First-principles data

Compound	Symmetry	System	Method	Calculated band gap [eV]
BaSrHf2O6	P4/mmm	-0.8% uniaxial strain along [100]	AM05	3.5